Calculated properties

Within PET-OMAD-S (machine-learned potential), Pb5C4Ge in P3m1 is found to have a bulk elastic modulus of 72 GPa.